Formula, Space group, Case, measured, Method, Remark, Result
trigonal ordered Rb₀.₅K₁.₅NaAs, P3m1, "neutral Na vacancy (site 2 of 2), 32 atoms per supercell, pure elements as reference", -, r2SCAN+rVV10, -, E_f 1.41 eV
beta-MoB2, R-3m, "S substituting for B (site 2 of 2), 1 in 16", -, r²SCAN, -, DOS within ~0.4 eV of EF 0.276 states/eV per atom
La2Pd4AgSi3, P-4m2, "Li substituting for Pd (site 2 of 3), 1 in 16", -, HSE06, -, DOS within ~0.4 eV of EF 0.433 states/eV per atom
orthorhombic ordered Cd₀.₇₅Zn₀.₂₅S₀.₅Se₀.₅, Cmm2, "neutral Zn on the Cd site (site 1 of 2), 32 atoms per supercell, pure elements as reference", -, r2SCAN+D4, doubtful: it includes the strain energy of another functional's geometry, E_f -0.16 eV
monoclinic ordered Ta₀.₅Nb₀.₅Ge₂(110) surface, C2/m, 9.4 Å thick layer, -, r²SCAN, -, calculated band gap 0.00 eV
monoclinic La₃RuSn(010) surface, P2₁/m, 3.6 Å thick layer, -, HSE06, -, work function 2.22 eV
tetragonal Co₂CrTi, P4/mmm, "neutral Co on the Ti site, 32-atom host supercell", -, LDA, -, DOS within ~0.4 eV of EF 1.077 states/eV per atom; spin polarization near the Fermi level 29.42 %; net spin magnetization integrated over the cell 34.52 Bohr magnetons; largest local magnetic moment (spin contribution) 2.152 Bohr magnetons
orthorhombic B₂GaN₃, Amm2, -, -, LDA, doubtful: it includes the strain energy of another functional's geometry, mixing energy relative to BN and GaN in the P-6m2 structure 93.02 meV per atom
monoclinic Mo₅Nb₂TaW, Cm, -, -, PET-OMat-S (machine-learned potential), -, Hill shear modulus 85.25 GPa; Young's modulus (Voigt–Reuss–Hill average) 227.9 GPa; maximum zone-centre vibrational frequency of the computational cell 250.8 cm⁻¹; mixing energy relative to Nb₂TaW₆ and Nb₂TaMo₆ in the C2/m structure -4.695 meV per atom; Poisson's ratio νH in the Hill approximation 0.337; longitudinal sound velocity vl (polycrystalline) 5.492 km s⁻¹
monoclinic HLuOSe(010) surface, P2₁/m, 3.9 Å thick layer, -, r²SCAN, -, surface energy 0.55 J m-2
tetragonal CuPd₁₂Sn₃, P4/mmm, "neutral Cu on the Pd site (site 2 of 5), 32 atoms per supercell, pure elements as reference", -, r²SCAN, -, E_f 0.36 eV
monoclinic ordered YIn₀.₅Al₀.₅N₂, Pm, "neutral In vacancy, 32 atoms per supercell, pure elements as reference", -, HSE06, doubtful: it includes the strain energy of another functional's geometry, E_f 5.63 eV
B2 VRu, Pm-3m, "Li substituting for V, 1 in 16", -, r2SCAN+rVV10, -, energy of substitution -0.74 eV
orthorhombic AsGeY₂(001) surface, Cmcm, 4.0 Å thick layer, -, PBEsol, -, surface energy 1.22 J m-2
monoclinic Ba₂O₆SrW, C2/m, "Se dopant on an O site (5-fold site), 1/24 substitution", -, PBEsol, -, energy of substitution 3.73 eV
monoclinic BrI₂PZn₃, Pm, "Ge dopant on a P site, 1/4 substitution", -, r²SCAN, -, net spin magnetization integrated over the cell 1 Bohr magnetons; largest local magnetic moment (spin contribution) 0.189 Bohr magnetons
Ca2Nb2O7, Fd-3m, "Ba substituting for Nb, 1 in 8", undoped Ca2Nb2O7 (phase not stated): band gap = 4.3 eV (powder), LDA, -, calculated maximum bandgap in the neighbourhood of the Fermi energy 2.408 eV; calculated E_LUMO − E_HOMO 0.000 eV
trigonal F₆MgSrZn, P312, -, -, HSE06+BSE, -, binding energy of the lowest zero-momentum exciton 2.123 eV; EX (lowest bright state) 6.601 eV; n(589 nm) with excitonic effects 1.487
tetragonal ordered GaP₀.₇₅Sb₀.₂₅, I-42m, "Si dopant on a P site (site 2 of 2), 1/12 substitution", -, r2SCAN+rVV10, -, calculated maximum bandgap in the neighbourhood of the Fermi energy 0.803 eV; calculated E_LUMO − E_HOMO 0.000 eV
cubic CuMgPdZr, F-43m, "neutral Zr vacancy, 32-atom host supercell", -, MS1, -, DOS within ~0.4 eV of EF 0.616 states/eV per atom
rhombohedral CoMoRu₁₀, R-3, "Ir dopant on a Co site, 1/4 substitution", -, r²SCAN, -, energy of substitution -0.83 eV
AgP₂S₆V, -, "neutral P on the S site (site 2 of 3) in a sheet, 20-atom host supercell", -, PBEsol, not the ground state, vertical height h between the lowest and highest atoms 4.199 Å; largest displacement magnitude among host-lattice atoms 0.527 Å
zinc-blende BP, F-43m, "Mn dopant on a B site, 1/27 substitution", -, PBEsol, -, energy of substitution 2.81 eV
RbKMgH4, I4mm, "(100) surface, 4.1 Å film", -, HSE06, -, calculated band gap 3.52 eV